Computed values

Cr_Ge in zinc-blende GeSi (ordered approximant, q = -1 defect with 3 unpaired e⁻) was studied in r²SCAN (remark: rough, as its electronic state depends on the k-points), where its separation between the chromium atom and each of its 3 nearest silicon atoms equals 2.40 angstrom, its radial force constant kr between Cr and each of its 3 nearest Si neighbours equals 7.4 eV/Å², its 4th shortest Cr–Si interatomic distance equals 2.41 angstrom and its Cr–Si stretching force constant for the 4th nearest Si atom equals 8.0 eV/Å².
SiGe (F-43m) with Be on 3.12% of the Si sites (7.3×10²⁰ cm⁻³) (ordered alloy, periodic array of neutral dopants, at the undoped r2SCAN lattice, no spin-orbit coupling) was studied in TASK on r²SCAN geometries (remark: not checked against measurements), where its number of delocalised holes introduced per dopant equals 2.
A Cl atom (in C2H6ClSi; bonded to Si, and to Si of the surface) of reacted SiMe3Cl (split into C2H6ClSi (on C and Si) and CH3 (on Si)) on bare 4H-SiC(112̄0) (adsorption density 0.93 nm⁻²) was studied in r²SCAN on r²SCAN+rVV10 geometries (remark: other products may be lower), where its initial-state Bader charge of Cl (no core hole) equals -0.78 e, its Bader charge on Cl in the core-hole state, including the charge of the hole equals -0.08 e and its change in adsorbate Bader electron population from the ground state to the core-hole state (overestimates electron transfer) equals 0.24.
a lone Zr adatom on the dehydroxylated, siloxane-reconstructed α-quartz SiO₂(0001) surface was studied in HSE06+D3(BJ)//r²SCAN+rVV10 (remark: the same calculation in r2SCAN+rVV10 missed its lab check on metal adatoms), where its energy change on adsorbing an isolated atom on the surface (negative if bound) equals -0.492 eV.
Si on Sn's site in free-standing monolayer SnO was studied in r²SCAN+rVV10 (remark: an unsure charge correction; such values missed their lab check), where its ε(2+/+) − Ev equals 1.17 eV, its Ec − ε(2+/+) equals 2.24 eV and its position of the +2/+1 defect transition level relative to E_vac equals -4.68 eV.
A Hf atom (bonded to 4 N, and to 2 N of the surface) of intact adsorbed Hf(NMe2)4 on bare AlN(10-10) (coverage 0.59 per nm²) was studied in HSE06 ΔSCF on r²SCAN+rVV10 geometries (remark: not checked against measurements; partly dissociated, with a bond stretched by over 18%; less sure for a transition metal in a compound), where its XPS chemical shift of Hf 4f7/2 with respect to Hf bonded to 4 N in TDMAHf vapor equals 1.31 eV.
The Se_Si–Ge_Si complex in Si (elemental silicon) (charge +1, spin 1/2, about C3v symmetry, nucleus: Si with 4 Si at 2.35 to 2.36 Å, 5.78 Å from the atom with the most spin, mean of 3 alike) was studied in HSE06 (remark: probably depends on the cell's size; the isotropic part lacks core polarization), where its Si-29 contact hyperfine constant equals -16.6 MHz and its A_dip(²⁹Si) (A∥ = A_iso + 2A_dip) equals -0.55 MHz.
The recoil ejection of Cl from the surface of initially bare cubic TaN(100), then modified (added Cl: 5.2 per nm²) (kick along the outward normal to the Cl atom, which has 1 Cl-Ta bond to the surface and is outermost, 0.77 nm² cell at 0 K) was studied in r²SCAN+rVV10 on r²SCAN geometries (remark: not checked against measurements; r2SCAN probably overstates the slab's magnetism), where its energy to remove a neutral Cl atom to infinity without relaxation equals 4.60 eV.
Within r²SCAN, ZrAl₃ (zirconium trialuminide) in I4/mmm (D0₂₃, shear on the (010) plane in the [100] direction, remaining stress components relaxed to zero) is found to have an initial shear modulus of 112 GPa.
Within HSE06 (relaxed in HSE06) + transition-state theory with r²SCAN prefactors, an interstitial N₂ molecule in amorphous In-Ga-Zn oxide (In:Ga:Zn = 2:2:1) (mean over sites beside voids) (remark: a learned potential made the glass; not checked against measurements; a lower hop is often missed; one hop doesn't show how mobile it is) is found to have a log10 k for the minimum-barrier hop of N₂ to a new site (k in s⁻¹), q = 0, at 100 °C of -4.2, a log10 k for the minimum-barrier hop of N₂ to a new site (k in s⁻¹), q = 0, at 250 °C of 0.6 and a log10 k for the minimum-barrier hop of N₂ to a new site (k in s⁻¹), q = 0, at 400 °C of 3.2.
Within r²SCAN-D4/SMD//B3LYP-D4, Si–N bond cleavage by aqueous HF₂⁻ in the silicon nitride cluster model SiF₃-NHSiF₃ (3 extra explicit H2O, [etchant] = 1 M, associative pathway) (remark: this method missed its lab check; the change with temperature is unreliable; ωB97M-V's Si-N barriers are far below those from measured etch rates) is found to have a decadic logarithm of the Eyring–Polanyi rate per bond in s⁻¹ at 80 °C with etchant at 1 mol dm⁻³ of 7.5.
Zn migration by the vacancy mechanism in Pt in Fm-3m (path: the lowest for long-range travel, on Pt's site, paired with a vacancy of Pt) was studied in RPBE (remark: a rival form or path lies close; the same calculation in PBEsol missed its lab check), where its lowest principal component of the activation elastic dipole tensor, transition state minus the orientation average of the ground state (positive if the crystal expands) equals 0.6 eV, its intermediate principal value of the saddle-point elastic dipole tensor relative to the orientation-averaged ground state (positive = expansive) equals 3.6 eV and its maximum eigenvalue of the elastic dipole difference P_saddle − ⟨Pgs⟩, with ⟨ ⟩ the average over orientations (positive = expansive) equals 10.3 eV.
Within PBEsol, CoFe (equiatomic cobalt-iron) in Pm3̄m (tensile loading in the [110] direction, uniaxial stress state) (remark: this method missed its lab check; in PBEsol an instability sets in before the peak) is found to have an ideal strength in tension (first peak of the true stress vs. strain curve) of 38.8 GPa and an ideal strength to Young's modulus ratio of 0.142.
Within DD-r²SCAN, the Mg_Zr–C_O complex in baddeleyite (zirconium(IV) oxide) (most favourable atomic arrangement for each defect charge) (remark: its two charges lie on unlike sites or axes; not checked against measurements) is found to have an ε(2+/0) − Ev of 3.86 eV, a pressure coefficient of ε(+2/0) − EV of 9 meV/GPa and a d(EC − ET)/dp, +2/0 level of -8 meV/GPa.
A Hf atom (bonded to 8 O at 2.00 to 2.60 Å; 3.4 Å from the defect's centre; 3.0 Å into the amorphous HfO2 from the interface) at an O vacancy with added N (charge +5; 0.3 Å into the amorphous HfO2 from the interface) in a stack of a-HfO₂/a-InGa₃Zn₂O₈ stack was studied in HSE06 ΔSCF (remark: atoms' shifts narrowly missed their lab check; one small model of the interface; includes a wider rearrangement of the stack; atoms move off their sites; the frozen core made Hf's shifts 21% too large in test molecules), where its Hf 4f core-level shift with respect to the mean binding energy in the interior of a-HfO₂ without the defect equals 0.78 eV.
The Hᵢ–Al_Si complex in zircon-type hafnium(IV) silicate (most favourable atomic arrangement for each defect charge) was studied in HSEsol (remark: the supercell may bias an open shell's anisotropy; not checked against measurements), where its P_min (q = +1, EF at VBM), lowest principal value of the elastic dipole tensor Pij (P > 0 for expansion) equals 6.3 eV, its median eigenvalue of Pij for q = +1 and EF = Ev (positive = lattice expansion) equals 7.4 eV and its largest eigenvalue of the defect force-dipole tensor at charge +1, with the Fermi level at the valence band edge (positive when the defect expands the lattice) equals 14.2 eV.
The reaction O-H* + AlMe2Cl → O-AlMe2* + HCl (first ligand exchange) on (0001) surface of α-Al₂O₃, hydroxylated with 15.3 bridging OH per nm² (slab area 1.37 nm² per cell) was studied in r²SCAN+rVV10 (remark: the saddle may be that of another motion; so low a frequency is only rough), where its transition-state ν_imag (lower bound) equals 109 cm^-1.
Ir(CO)(ads) → Ir(ads) + CO(ads) on Ir(100) was studied in RPBE//rev-vdW-DF2, where its forward activation barrier from the adsorbed reactant equals 0.63 eV.
Within LDA, polar orthorhombic Hf₀.₅Zr₀.₅O₂ (space group Pca2_1) with 6.25% of the cations replaced by Sr and 12.5% by Nb (stress-free, one Hf₁₃Zr₁₃Nb₄Sr₂O₆₄ SQS, homogeneous ferroelectric reversal along the tetragonal-mediated path) (remark: the same calculation in r2SCAN+rVV10 missed its lab check; probably an upper bound; real films switch at far lower fields) is found to have an intrinsic coercive field for forward switching, from the steepest slope of the energy path of 8.0 MV/cm and an intrinsic coercive field for backward switching, from the steepest slope of the energy path of 12.9 MV/cm.
Within HSE06 ΔSCF on r²SCAN geometries, a Zn atom (neighbours O at 1.93, 1.95 and 2.06 Å; H at 1.61 Å; nearest metal Zn at 2.58 Å; 1.61 Å from the defect) at an O vacancy holding two H (charge 0; as two H on metals; the missing O was bonded to 2 Ga and 1 Zn; nearest metals Ga at 1.7 Å, Ga at 2.9 Å, Ga at 3.1 Å, Zn at 3.6 Å and Ga at 3.7 Å) in amorphous Ga-Zn oxide (Ga:Zn = 1:1) (remark: not checked against measurements; a learned potential made the glass; includes a lasting rearrangement of the glass) is found to have a ΔBE(Zn 2p) relative to the Zn mean in the defect-free film of -0.07 eV.
AlF₃ + SiH(CH₃)₃ → AlHF₂ + SiF(CH₃)₃ (gas-phase ligand exchange) was studied in CCSD(T)//ωB97X-D3(BJ) (remark: not checked against measurements), where its enthalpy change from reactants to products at 298 K equals 15.0 kJ mol⁻¹.
Within LDA, HfO₂:Y (Pca2₁, 6.25% cation-site substitution, 1.56% of O sites vacant for charge balance) ((001) film, -2% biaxial strain, Hf₃₀Y₂O₆₃ SQS cell, homogeneous polarization switching via Pbcm with O crossing the cation planes) (remark: not checked against measurements) is found to have a polarization switching barrier of 140.6 meV per formula unit, a ΔE between final and initial polarization states, E_final − E_initial, with dopants kept on their original sites of 2.3 meV per formula unit and a Ps along c (ΔP/2) of 67.3 μC/cm².
Within r²SCAN, Hf₀.₇₅Zr₀.₂₅O₂ with the monoclinic P21/c structure, Al acceptors on 12.5% of the cation sublattice, O-site vacancies (3.12%) providing charge compensation (stress-free, Hf₂₁Zr₇Al₄O₆₂ SQS supercell, one configuration) (remark: not checked against measurements) is found to have an E − E_Pca2_1 of -61.3 meV per formula unit.
The removal of one surface atom as GaF3(g) on slab of GaN(0001) passivated with NH₂ on ¾ of its uppermost Ga atoms and NH₃ on the remaining ¼, at an added HF coverage of 3.8 per nm² (1.05 nm^2 surface supercell) was studied in RPBE//r²SCAN+rVV10 (remark: not checked against measurements; an upper bound; the polar slab has an unscreened field), where its removal energy of the most easily removed site found, with surface species providing any ligands equals 6.75 eV.